Calculated properties

Sn$_{4}$NaRb$_{3}$ in Cmcm was studied in DFT (PBE), where its formation energy equals -0.28 eV/atom.